Simulation summary

Sr5Se7 (P-1) | r2SCAN+rVV10 | shear modulus μ: 16.8 GPa | E-modulus: 43.8 GPa | Poisson ratio: 0.31 | density: 4.37 g/cm^3 | bulk modulus: 36.4 GPa | universal anisotropy: 0.67
Ba2ZrRuO6 (Fm-3m) | r²SCAN | shear modulus μ: 91.3 GPa | E-modulus: 233 GPa | Poisson ratio: 0.28 | density: 6.79 g/cm^3 | bulk modulus: 173 GPa | universal anisotropy: 0.12
Ir2La2Ge2C (C2/m) | r²SCAN | shear modulus μ: 53.9 GPa | E-modulus: 138 GPa | Poisson ratio: 0.28 | density: 9.84 g/cm^3 | bulk modulus: 100 GPa | universal anisotropy: 1.3
BaMgAl2Si (Imm2) | r²SCAN | shear modulus μ: 39.6 GPa | E-modulus: 95.3 GPa | Poisson ratio: 0.20 | density: 3.42 g/cm^3 | bulk modulus: 52.9 GPa | universal anisotropy: 0.20
RhTl2NaF6 (Fm-3m) | r²SCAN | shear modulus μ: 22.9 GPa | E-modulus: 59.9 GPa | Poisson ratio: 0.31 | density: 7.06 g/cm^3 | bulk modulus: 52.3 GPa | universal anisotropy: 0.40 [measured: density 7 g/cm³ (elpasolite, powder)]
Mg2CaSr2 (P4/mbm) | r²SCAN | shear modulus μ: 8.6 GPa | E-modulus: 22.6 GPa | Poisson ratio: 0.31 | density: 2.16 g/cm^3 | bulk modulus: 19.8 GPa | universal anisotropy: 3.2
SrP5 (P21/m) | r²SCAN | shear modulus μ: 22.9 GPa | E-modulus: 57.1 GPa | Poisson ratio: 0.25 | density: 2.96 g/cm^3 | bulk modulus: 29.2 GPa | universal anisotropy: 2.3
HfCrB2 (Amm2) | r²SCAN | shear modulus μ: 182 GPa | E-modulus: 435 GPa | Poisson ratio: 0.19 | density: 9.97 g/cm^3 | bulk modulus: 237 GPa | universal anisotropy: 0.21
Zn3Cu2Rh2 (R-3m) | r²SCAN | shear modulus μ: 46.6 GPa | E-modulus: 128 GPa | Poisson ratio: 0.37 | density: 9.74 g/cm^3 | bulk modulus: 166 GPa | universal anisotropy: 5.2
Mn2LaSr2O7 (I4mm) | r2SCAN+U | shear modulus μ: 84.6 GPa | E-modulus: 215 GPa | Poisson ratio: 0.27 | density: 5.92 g/cm^3 | bulk modulus: 154 GPa | universal anisotropy: 0.04
Au2InSbSe4 (P1) | r2SCAN+rVV10 | shear modulus μ: 7.4 GPa | E-modulus: 20.2 GPa | Poisson ratio: 0.36 | density: 6.98 g/cm^3 | bulk modulus: 21.2 GPa | universal anisotropy: 6.9
C10H10N4O (Cc) | r2SCAN+rVV10 | shear modulus μ: 4.1 GPa | E-modulus: 11.2 GPa | Poisson ratio: 0.37 | density: 1.44 g/cm^3 | bulk modulus: 14.0 GPa | universal anisotropy: 2.8